Relaxed structures from a DFT study of these cases:
- an O vacancy with added S near the interface of monoclinic HfO2(001) on amorphous SiO2
- an O vacancy near the interface of monoclinic HfO2(001) on amorphous SiO2

They can include metastable forms and reference structures, such as a clean host or a free molecule. Learned potentials proposed many of the starting structures, and made any amorphous part.

A periodic cell (Hf50O177SSi39, charge -2), relaxed in r2SCAN:
267
Lattice="11.4649 0 0 0.1224 11.5557 0 0 0 26.6217" pbc="T T T"
O 0.532 4.099 0.047
O 10.521 1.842 0.087
O 2.902 8.671 0.12
O 7.954 8.824 0.072
O 3.473 11.343 0.054
O 1.193 6.746 0.215
O 6.208 4.192 0.265
O 2.791 2.32 0.481
O 9.656 5.34 0.484
O 0.604 9.336 0.541
O 7.478 0.262 0.606
Hf 5.701 11.422 0.681
O 5.464 7.028 0.773
Hf 3.552 6.808 0.997
Hf 10.008 9.043 0.982
Hf 0.801 2.263 1.219
Hf 7.796 4.519 1.234
Hf 9.145 0.81 1.402
Hf 4.775 3.229 1.375
Hf 0.151 5.607 1.587
Hf 2.436 10.144 1.562
O 1.212 0.347 1.747
O 3.632 4.91 1.711
Hf 6.846 8.008 1.673
O 8.344 2.712 1.773
O 5.888 9.755 1.862
O 10.648 7.38 1.979
O 5.51 1.474 2.331
O 7.779 6.198 2.446
O 10.162 10.717 2.39
O 0.943 3.805 2.525
O 3.326 8.395 2.574
O 10.835 1.78 2.719
O 8.639 8.707 2.704
O 3.908 11.015 2.73
O 6.323 4.054 2.785
O 1.727 6.316 2.779
O 3.6 2.908 3.204
O 10.356 5.158 3.214
O 8.179 0.6 3.273
O 1.295 9.797 3.28
O 5.936 7.638 3.49
Hf 0.241 0.055 3.665
Hf 7.177 2.339 3.679
Hf 2.657 4.664 3.687
Hf 9.529 7.021 3.717
Hf 4.877 9.404 3.741
Hf 4.008 1.102 4.012
Hf 1.81 7.979 4.139
Hf 8.708 10.342 4.11
Hf 10.89 3.388 4.154
Hf 6.362 5.732 4.167
O 1.965 0.862 4.354
O 4.358 5.477 4.409
O 6.691 10.084 4.429
O 8.881 3.095 4.467
O 11.264 7.62 4.536
O 5.902 1.373 5.002
O 10.597 10.603 5.048
O 1.345 3.701 5.058
O 8.268 5.986 5.095
O 3.701 8.318 5.147
O 11.181 1.528 5.319
O 6.63 3.843 5.332
O 4.398 10.802 5.301
O 2.105 6.143 5.362
O 8.996 8.447 5.352
O 3.626 2.095 5.856
O 10.526 4.427 5.931
O 1.417 8.995 5.925
O 8.322 11.332 5.917
O 6.005 6.647 6.028
Hf 1.627 1.791 6.276
Hf 8.502 4.099 6.343
Hf 3.967 6.454 6.343
Hf 6.309 11.011 6.285
Hf 10.891 8.697 6.353
Hf 5.346 2.821 6.694
Hf 9.919 0.484 6.752
Hf 0.798 5.135 6.752
Hf 7.753 7.409 6.793
Hf 3.162 9.736 6.751
O 4.379 4.605 7.031
O 2.127 11.482 6.966
O 8.958 2.281 7.081
O 6.795 9.186 7.084
O 11.354 6.929 7.192
O 6.286 1.11 7.585
O 1.658 3.426 7.641
O 8.63 5.706 7.747
O 10.955 10.334 7.666
O 4.065 8.016 7.751
O 0.134 1.353 7.921
O 7.005 3.728 7.924
O 4.858 10.583 7.883
O 2.48 5.995 7.967
O 9.408 8.273 8.031
O 8.89 0.134 8.54
O 4.253 2.522 8.451
O 2.081 9.386 8.512
O 11.187 4.799 8.562
O 6.728 7.111 8.65
Hf 7.836 1.933 8.915
Hf 3.385 4.3 8.879
Hf 5.753 8.896 8.935
Hf 1.117 11.181 8.885
Hf 10.27 6.595 9.067
Hf 4.924 0.713 9.262
Hf 0.133 2.978 9.31
Hf 7.172 5.272 9.404
Hf 2.545 7.604 9.417
Hf 9.469 9.917 9.436
O 2.78 0.402 9.472
O 9.653 2.596 9.741
O 5.134 4.989 9.769
O 7.48 9.56 9.764
O 0.584 7.123 9.892
O 2.061 3.322 10.2
O 6.861 0.659 10.327
O 11.4 10.149 10.26
O 9.019 5.508 10.395
O 4.503 7.816 10.366
O 0.44 1.135 10.548
O 7.432 3.441 10.495
O 5.189 10.294 10.493
O 2.881 5.704 10.595
O 9.757 7.979 10.727
Hf 2.441 1.474 11.149
O 4.414 1.543 11.054
O 2.184 8.771 11.083
O 11.309 3.972 11.197
O 9.135 10.928 11.248
Hf 9.254 3.618 11.543
O 6.751 6.18 11.451
Hf 6.214 2.236 11.644
Hf 4.763 5.96 11.571
Hf 7.151 10.529 11.642
Hf 0.154 8.275 11.719
Hf 3.918 9.465 11.826
Hf 1.58 4.696 11.975
Hf 10.935 11.528 12.03
O 5.032 3.925 12.345
Hf 8.44 7.037 12.349
O 7.578 8.774 12.428
O 1.504 6.926 12.639
S 2.318 11.172 12.573
O 9.607 1.764 12.657
O 2.581 2.987 12.715
O 10.969 9.728 12.792
O 7.242 0.671 12.911
O 7.598 3.134 12.993
O 4.071 7.772 12.982
O 9.404 4.894 13.063
O 5.288 10.612 13.09
O 3.369 5.442 13.24
O 10.489 7.035 13.189
Si 4.034 3.2 13.432
O 4.854 1.732 13.522
Si 8.25 1.777 13.586
O 0.554 4.786 13.644
Si 2.801 6.924 13.596
O 11.348 0.543 13.91
Si 10.629 5.532 13.899
Si 4.946 0.216 14.203
O 7.893 6.72 14.292
O 1.281 9.707 14.627
O 3.896 3.571 14.971
Si 0.418 11.075 15.029
O 3.622 0.007 15.085
O 2.462 7.381 15.12
O 8.164 1.751 15.227
O 6.08 0.27 15.357
O 10.428 5.248 15.495
Si 8.146 7.167 15.794
O 9.429 8.168 15.803
Si 1.812 8.719 15.778
O 10.554 10.535 15.793
O 1.278 0.186 16.171
Si 6.858 1.415 16.176
O 5.932 2.752 16.445
Si 4.529 3.592 16.436
O 6.831 7.857 16.42
Si 2.906 11.188 16.392
Si 10.465 9.118 16.55
O 2.905 9.576 16.622
O 0.501 8.469 16.687
O 4.618 5.167 16.806
O 8.522 6.031 16.939
Si 10.009 5.4 17.039
O 3.425 2.967 17.438
O 7.209 0.771 17.629
O 4.55 7.699 17.609
O 3.413 0.338 17.704
O 11.147 6.345 17.71
Si 6.071 8.287 17.757
Si 4.017 6.192 17.913
O 6.335 9.871 17.89
O 9.908 9.419 18.024
O 9.978 4.143 18.104
O 2.398 6.163 18.059
Si 3.007 1.747 18.39
O 1.422 1.759 18.682
Si 0.918 6.242 18.742
Si 6.983 11.126 18.681
O 10.761 0.154 19.116
O 6.59 7.631 19.163
O 4.734 5.718 19.292
Si 9.924 10.407 19.283
O 8.364 10.817 19.505
Si 10.635 4.089 19.612
O 0.596 4.887 19.592
Si 0.294 1.274 19.736
O 3.863 1.875 19.749
O 0.852 7.54 19.688
O 5.827 11.495 19.742
Si 6.015 6.388 20.018
O 10.862 2.566 20.084
O 7.225 5.347 20.235
O 10.601 9.518 20.466
O 1.803 9.842 20.465
Si 4.715 0.829 20.636
Si 0.575 8.775 20.655
O 9.69 4.765 20.75
O 1.062 0.737 21.072
Si 8.245 4.954 21.43
O 3.728 11.472 21.427
O 5.443 6.812 21.483
Si 2.154 11.055 21.503
O 5.727 1.679 21.552
O 5.179 4.186 22
O 7.702 3.541 22.068
O 0.587 8.282 22.195
Si 6.201 2.979 22.361
O 8.257 6.159 22.549
Si 5.025 5.698 22.581
O 1.73 10.514 22.988
O 3.547 5.858 23.142
Si 0.764 9.266 23.462
O 6.032 5.831 23.838
O 6.088 2.489 23.905
Si 7.43 6.611 23.902
O 10.801 9.798 23.962
O 7.148 8.176 24.186
O 10.152 0.698 24.309
O 11.231 3.001 24.407
O 1.753 4.635 24.378
O 8.303 10.413 24.475
O 3.558 1.468 24.571
Si 3.239 5.195 24.601
O 10.781 5.544 24.732
O 1.381 8.397 24.654
Si 9.828 10.766 24.797
Si 4.837 2.455 24.909
O 4.192 3.925 24.95
Si 0.354 4.364 25.062
Si 11.11 1.616 25.189
O 8.225 6.045 25.189
Si 7.29 9.408 25.265
O 1.15 1.068 25.611
O 3.456 6.255 25.734
Si 9.734 6.255 25.738
O 5.965 10.204 25.691
Si 2.775 1.113 25.955
O 10.179 7.764 25.979
Si 1.402 8.236 26.246
O 5.25 1.851 26.366
O 9.992 10.777 26.409

A periodic cell (Hf50O177SSi39), relaxed in r2SCAN:
267
Lattice="11.4649 0 0 0.1224 11.5557 0 0 0 26.6217" pbc="T T T"
O 0.544 4.086 0.041
O 10.523 1.834 0.081
O 2.921 8.659 0.112
O 7.966 8.822 0.071
O 3.479 11.333 0.065
O 1.216 6.737 0.229
O 6.199 4.174 0.275
O 2.813 2.308 0.499
O 9.669 5.322 0.491
O 0.622 9.323 0.535
O 7.489 0.251 0.608
Hf 5.717 11.405 0.646
O 5.491 7.011 0.756
Hf 3.578 6.793 0.965
Hf 10.024 9.029 0.963
Hf 0.811 2.252 1.199
Hf 7.799 4.511 1.219
Hf 9.16 0.799 1.383
Hf 4.77 3.21 1.367
Hf 2.447 10.128 1.548
Hf 0.16 5.594 1.571
O 3.642 4.906 1.732
Hf 6.858 8.006 1.653
O 1.22 0.332 1.752
O 8.344 2.702 1.777
O 5.882 9.743 1.859
O 10.663 7.371 1.985
O 5.516 1.468 2.347
O 7.787 6.191 2.441
O 10.173 10.709 2.394
O 0.952 3.793 2.523
O 3.33 8.378 2.572
O 10.847 1.773 2.715
O 8.648 8.699 2.7
O 6.335 4.051 2.794
O 1.714 6.298 2.805
O 3.901 10.999 2.755
O 3.604 2.89 3.223
O 10.361 5.143 3.212
O 8.188 0.587 3.271
O 1.299 9.777 3.281
O 5.94 7.621 3.484
Hf 0.256 0.038 3.64
Hf 7.188 2.324 3.656
Hf 2.666 4.651 3.678
Hf 9.536 7.004 3.693
Hf 4.878 9.383 3.726
Hf 4.021 1.085 4.005
Hf 10.902 3.38 4.128
Hf 6.364 5.723 4.146
Hf 1.811 7.96 4.119
Hf 8.72 10.33 4.08
O 1.979 0.848 4.367
O 4.364 5.453 4.436
O 6.701 10.073 4.425
O 8.893 3.085 4.467
O 11.263 7.602 4.547
O 5.917 1.356 5.014
O 10.601 10.585 5.046
O 1.351 3.679 5.068
O 8.266 5.97 5.09
O 3.695 8.295 5.149
O 11.189 1.507 5.313
O 6.642 3.831 5.348
O 4.415 10.767 5.32
O 2.11 6.125 5.385
O 8.991 8.433 5.352
O 3.644 2.071 5.893
O 10.539 4.423 5.927
O 1.411 8.985 5.927
O 8.332 11.327 5.914
O 6.009 6.639 6.032
Hf 1.635 1.781 6.257
Hf 8.522 4.104 6.311
Hf 3.976 6.433 6.34
Hf 10.89 8.675 6.334
Hf 6.331 11.004 6.254
Hf 9.952 0.457 6.699
Hf 5.368 2.804 6.675
Hf 0.81 5.118 6.745
Hf 3.143 9.711 6.727
Hf 7.751 7.401 6.764
O 2.133 11.473 6.979
O 8.997 2.266 7.069
O 4.409 4.588 7.072
O 6.768 9.18 7.079
O 11.359 6.915 7.207
O 6.268 1.095 7.623
O 1.693 3.41 7.657
O 8.619 5.711 7.731
O 10.95 10.326 7.664
O 4.061 8.012 7.756
O 0.138 1.347 7.922
O 7.066 3.683 7.95
O 4.84 10.575 7.89
O 2.494 5.979 7.993
O 9.401 8.271 8.028
O 8.901 0.141 8.53
O 4.366 2.516 8.517
O 2.081 9.386 8.521
O 11.186 4.784 8.562
O 6.732 7.113 8.665
Hf 7.965 1.932 8.865
Hf 3.401 4.307 8.902
Hf 5.741 8.879 8.92
Hf 1.109 11.172 8.875
Hf 10.269 6.585 9.05
Hf 4.824 0.646 9.203
Hf 0.165 2.976 9.297
Hf 7.166 5.271 9.39
Hf 2.536 7.605 9.425
Hf 9.474 9.899 9.411
O 2.774 0.413 9.494
O 7.46 9.624 9.739
O 9.662 2.582 9.752
O 5.144 4.991 9.797
O 0.575 7.119 9.911
O 6.675 0.897 10.23
O 2.053 3.332 10.206
O 11.374 10.169 10.251
O 9.005 5.46 10.354
O 4.508 7.834 10.379
O 7.369 3.366 10.498
O 5.177 10.328 10.481
O 0.462 1.15 10.552
O 2.897 5.707 10.61
O 9.732 7.984 10.717
O 4.407 1.664 10.987
O 2.183 8.777 11.097
Hf 2.432 1.496 11.202
O 11.289 3.966 11.195
O 9.085 11.005 11.201
Hf 9.252 3.665 11.539
O 6.763 6.187 11.466
Hf 4.765 5.978 11.597
Hf 7.145 10.545 11.604
Hf 0.138 8.275 11.73
Hf 6.184 2.277 11.769
Hf 3.927 9.451 11.836
Hf 1.554 4.72 11.98
Hf 10.909 11.551 12.013
O 5.03 3.957 12.396
Hf 8.41 7.077 12.392
O 7.524 8.833 12.412
O 9.582 1.804 12.642
O 1.499 6.918 12.636
S 2.343 11.172 12.573
O 2.56 3.01 12.727
O 10.913 9.75 12.753
O 7.224 0.729 12.861
O 9.371 4.938 13.041
O 4.063 7.749 12.983
O 7.566 3.161 13.051
O 5.29 10.655 13.063
O 10.473 7.056 13.186
O 3.347 5.427 13.268
O 4.827 1.768 13.518
Si 3.991 3.263 13.481
Si 8.254 1.8 13.609
O 0.513 4.795 13.63
Si 2.782 6.919 13.619
O 11.346 0.551 13.87
Si 10.599 5.551 13.91
Si 4.931 0.237 14.207
O 7.88 6.77 14.298
O 1.248 9.723 14.605
O 3.848 3.558 15.024
Si 0.403 11.102 15.022
O 3.609 0.013 15.069
O 2.432 7.406 15.118
O 8.172 1.736 15.234
O 6.083 0.298 15.331
O 10.38 5.245 15.485
Si 8.136 7.207 15.818
O 9.409 8.217 15.78
Si 1.781 8.75 15.777
O 10.531 10.579 15.777
O 1.271 0.221 16.142
Si 6.852 1.425 16.192
O 5.937 2.772 16.425
O 6.805 7.873 16.418
Si 2.894 11.218 16.392
Si 4.532 3.615 16.477
Si 10.437 9.165 16.549
O 2.882 9.606 16.606
O 0.47 8.513 16.68
O 4.632 5.197 16.797
O 8.53 6.075 16.948
Si 10.006 5.415 17.049
O 3.453 3.004 17.503
O 7.189 0.78 17.636
O 4.541 7.723 17.622
O 3.42 0.375 17.682
O 11.18 6.342 17.667
Si 6.064 8.303 17.773
Si 4.025 6.209 17.922
O 6.344 9.884 17.889
O 9.871 9.455 18.014
O 9.965 4.163 18.109
O 2.407 6.167 18.053
Si 3.011 1.762 18.42
O 1.423 1.756 18.684
Si 0.927 6.243 18.734
Si 6.976 11.133 18.702
O 10.764 0.157 19.12
O 6.597 7.637 19.165
O 4.75 5.721 19.289
Si 9.914 10.422 19.295
O 8.358 10.842 19.523
Si 10.638 4.093 19.615
O 0.598 4.89 19.578
Si 0.296 1.276 19.745
O 0.844 7.546 19.668
O 5.809 11.487 19.75
O 3.852 1.86 19.784
Si 6.031 6.389 20.021
O 10.863 2.57 20.079
O 7.241 5.35 20.237
O 10.591 9.512 20.458
O 1.794 9.843 20.469
Si 0.568 8.772 20.648
Si 4.709 0.812 20.665
O 9.703 4.771 20.758
O 1.063 0.739 21.079
Si 8.257 4.944 21.433
O 5.457 6.805 21.488
Si 2.147 11.05 21.512
O 3.723 11.456 21.455
O 5.732 1.657 21.573
O 5.197 4.173 22.002
O 7.717 3.524 22.06
O 0.58 8.269 22.186
Si 6.218 2.965 22.361
Si 5.037 5.685 22.577
O 8.266 6.135 22.567
O 1.714 10.504 22.996
O 3.554 5.835 23.132
Si 0.764 9.243 23.456
O 6.03 5.822 23.848
O 6.109 2.485 23.913
Si 7.433 6.588 23.908
O 10.801 9.759 23.983
O 7.169 8.158 24.188
O 10.178 0.675 24.302
O 11.229 2.992 24.4
O 1.761 4.614 24.373
O 8.31 10.413 24.48
O 3.573 1.45 24.575
Si 3.248 5.171 24.585
O 1.39 8.37 24.646
O 10.788 5.535 24.734
Si 9.839 10.751 24.793
Si 4.853 2.441 24.904
O 4.196 3.905 24.965
Si 0.36 4.352 25.049
Si 11.118 1.609 25.18
O 8.22 6.026 25.211
Si 7.305 9.393 25.252
O 1.161 1.087 25.64
O 3.464 6.23 25.725
Si 9.736 6.234 25.737
O 5.975 10.183 25.686
Si 2.792 1.107 25.958
O 10.187 7.74 25.993
Si 1.42 8.221 26.235
O 5.26 1.83 26.368
O 10 10.771 26.413

A periodic cell (Hf50O177SSi39, charge +3, net moment 1 μB), relaxed in r2SCAN:
267
Lattice="11.4649 0 0 0.1224 11.5557 0 0 0 26.6217" pbc="T T T"
O 0.53 4.098 0.009
O 10.487 1.827 0.075
O 1.263 6.737 0.123
O 2.938 8.661 0.09
O 7.957 8.836 0.089
O 3.45 11.34 0.063
O 6.146 4.17 0.282
O 2.781 2.308 0.52
O 9.677 5.286 0.528
O 0.626 9.297 0.486
O 7.459 0.258 0.599
O 5.381 7.03 0.723
Hf 5.687 11.409 0.659
Hf 10.008 9.021 0.952
Hf 3.498 6.834 1.114
Hf 0.778 2.238 1.18
Hf 7.765 4.492 1.199
Hf 9.129 0.787 1.372
Hf 4.738 3.198 1.381
Hf 2.427 10.141 1.529
Hf 0.119 5.559 1.568
Hf 6.815 7.978 1.616
O 1.194 0.321 1.75
O 3.635 4.909 1.748
O 8.318 2.692 1.787
O 5.879 9.731 1.876
O 10.694 7.362 1.987
O 5.491 1.461 2.37
O 7.756 6.178 2.413
O 10.149 10.693 2.387
O 0.926 3.794 2.508
O 3.309 8.381 2.573
O 10.831 1.762 2.719
O 1.734 6.313 2.746
O 8.626 8.667 2.689
O 6.318 4.036 2.802
O 3.883 10.984 2.756
O 3.569 2.877 3.238
O 10.348 5.128 3.2
O 8.156 0.564 3.263
O 1.27 9.76 3.258
O 5.891 7.587 3.449
Hf 0.233 0.023 3.634
Hf 7.165 2.303 3.656
Hf 2.64 4.631 3.673
Hf 9.512 6.99 3.677
Hf 4.878 9.376 3.726
Hf 4 1.072 4.013
Hf 10.876 3.358 4.126
Hf 6.34 5.703 4.133
Hf 1.774 7.962 4.117
Hf 8.702 10.312 4.062
O 1.959 0.817 4.386
O 4.336 5.429 4.447
O 6.688 10.034 4.448
O 8.874 3.049 4.494
O 11.244 7.569 4.554
O 5.892 1.337 5.035
O 10.573 10.568 5.032
O 1.321 3.657 5.064
O 8.238 5.952 5.076
O 3.667 8.277 5.146
O 11.169 1.494 5.325
O 4.4 10.748 5.33
O 6.615 3.811 5.369
O 2.076 6.105 5.373
O 8.972 8.41 5.352
O 3.621 2.067 5.906
O 10.513 4.43 5.918
O 1.387 8.991 5.915
O 8.31 11.338 5.898
O 5.977 6.639 6.018
Hf 1.617 1.77 6.257
Hf 8.501 4.089 6.311
Hf 3.951 6.421 6.323
Hf 10.869 8.655 6.322
Hf 6.318 10.988 6.256
Hf 9.926 0.446 6.683
Hf 5.345 2.78 6.689
Hf 0.781 5.103 6.729
Hf 7.718 7.379 6.75
Hf 3.128 9.69 6.722
O 2.136 11.464 7.014
O 9.028 2.286 7.139
O 4.399 4.581 7.096
O 6.759 9.165 7.102
O 11.345 6.904 7.234
O 6.255 1.084 7.649
O 10.915 10.316 7.632
O 1.661 3.41 7.656
O 8.586 5.701 7.731
O 4.034 7.995 7.769
O 4.827 10.557 7.902
O 0.124 1.324 7.953
O 7.043 3.658 7.974
O 2.464 5.989 8
O 9.37 8.234 8.029
O 8.841 0.11 8.504
O 2.037 9.338 8.514
O 4.312 2.475 8.561
O 11.132 4.748 8.571
O 6.674 7.071 8.666
Hf 7.945 1.915 8.884
Hf 3.379 4.311 8.883
Hf 5.7 8.843 8.916
Hf 1.099 11.134 8.853
Hf 10.247 6.568 9.047
Hf 4.837 0.604 9.222
Hf 0.102 2.96 9.297
Hf 9.39 9.87 9.337
Hf 7.131 5.242 9.386
Hf 2.5 7.582 9.436
O 2.793 0.299 9.572
O 7.406 9.57 9.748
O 5.121 4.946 9.837
O 9.656 2.433 9.894
O 0.552 7.121 9.943
O 2.004 3.341 10.182
O 11.275 10.149 10.182
O 6.672 0.864 10.258
O 8.994 5.375 10.322
O 4.436 7.814 10.442
O 7.342 3.343 10.526
O 5.133 10.277 10.505
O 0.531 1.039 10.577
O 2.874 5.677 10.607
O 9.694 7.923 10.765
Hf 2.472 1.601 11.083
O 4.441 1.581 11.07
O 2.11 8.924 11.134
O 9.003 10.95 11.143
O 11.284 3.902 11.229
Hf 9.245 3.727 11.537
O 6.754 6.166 11.507
Hf 4.755 5.913 11.617
Hf 7.061 10.504 11.607
Hf 6.247 2.219 11.84
Hf 0.09 8.242 11.75
Hf 10.78 11.506 11.809
Hf 3.869 9.381 11.862
Hf 1.548 4.716 12.027
O 5.096 3.879 12.483
Hf 8.373 7.094 12.461
O 7.442 8.825 12.451
O 1.498 6.915 12.592
O 2.607 3.015 12.716
O 11.028 9.841 12.732
O 7.271 0.649 12.886
S 2.642 11.541 12.916
O 9.814 1.45 12.971
O 7.82 3.002 13
O 9.367 5.029 13.028
O 5.201 10.673 13.039
O 4.011 7.777 13.067
O 3.338 5.431 13.233
O 0.882 0.327 13.338
O 10.482 7.139 13.268
Si 4.029 3.17 13.537
O 0.475 4.838 13.645
Si 2.742 6.891 13.642
Si 8.372 1.621 13.689
O 4.839 1.683 13.671
Si 10.572 5.612 13.968
Si 4.976 0.117 14.339
O 7.961 6.844 14.382
O 1.544 9.61 14.435
Si 0.76 11.021 14.755
O 3.863 3.616 15.035
O 2.303 7.248 15.158
O 10.693 10.871 15.18
O 6.238 0.195 15.316
O 8.239 1.677 15.3
O 3.993 11.109 15.354
O 10.335 5.3 15.532
O 8.97 8.924 15.532
Si 1.627 8.611 15.735
Si 8.151 7.541 15.82
O 1.454 0.17 15.954
Si 10.275 9.605 16.145
Si 6.907 1.352 16.23
O 11.544 8.57 16.186
O 5.955 2.672 16.366
Si 4.568 3.525 16.489
O 6.717 7.833 16.459
Si 2.921 10.987 16.544
O 2.548 9.417 16.801
O 4.77 5.064 16.908
O 8.949 6.751 17.011
Si 10.193 5.722 17.099
O 3.472 2.794 17.405
O 0.121 6.406 17.545
O 10.008 10.17 17.598
O 7.187 0.748 17.693
O 4.539 7.652 17.693
Si 6.03 8.303 17.833
O 3.301 0.184 17.856
O 6.252 9.896 17.902
Si 4.172 6.099 18.013
O 9.95 4.577 18.249
O 2.587 5.937 18.157
Si 2.992 1.675 18.451
O 1.41 1.771 18.717
Si 6.958 11.091 18.747
Si 1.147 6.278 18.785
O 6.616 7.708 19.234
Si 9.946 10.547 19.158
O 10.689 0.328 19.382
O 4.916 5.681 19.381
O 8.361 10.71 19.483
O 1.207 7.671 19.584
Si 10.652 4.319 19.727
O 0.615 5.089 19.737
O 3.887 1.854 19.769
O 5.844 11.474 19.84
Si 0.292 1.439 19.851
O 10.652 9.366 20.015
O 10.89 2.77 20.064
Si 6.114 6.459 20.126
O 7.357 5.479 20.369
O 1.757 10.074 20.434
Si 0.659 8.869 20.493
Si 4.732 0.842 20.707
O 9.773 4.878 20.966
O 1.096 0.953 21.189
O 3.725 11.544 21.53
O 5.745 1.723 21.593
Si 8.305 5.008 21.586
O 5.479 6.868 21.576
Si 2.131 11.204 21.552
O 5.183 4.232 22.049
O 0.543 8.405 22.047
O 7.718 3.579 22.143
Si 6.213 3.023 22.395
Si 5.027 5.736 22.633
O 8.273 6.147 22.766
O 1.663 10.591 23.002
O 3.531 5.894 23.189
Si 0.733 9.294 23.375
O 6.067 2.558 23.953
O 5.962 5.836 23.954
Si 7.369 6.59 24.042
O 10.762 9.719 23.97
O 10.166 0.642 24.29
O 1.645 4.636 24.291
O 7.109 8.161 24.262
O 11.173 2.962 24.384
Si 3.128 5.133 24.548
O 8.275 10.419 24.49
O 3.533 1.494 24.581
O 1.4 8.399 24.553
O 10.665 5.491 24.725
Si 9.815 10.725 24.778
Si 4.813 2.477 24.927
O 4.105 3.941 25.027
Si 0.267 4.331 25.018
Si 11.083 1.584 25.173
Si 7.273 9.417 25.276
O 8.111 6.04 25.395
O 1.133 1.102 25.663
O 5.939 10.19 25.719
O 3.193 6.202 25.787
Si 9.678 6.206 25.777
Si 2.767 1.12 25.961
O 10.181 7.697 26.017
Si 1.457 8.269 26.137
O 5.212 1.838 26.385
O 9.987 10.748 26.405
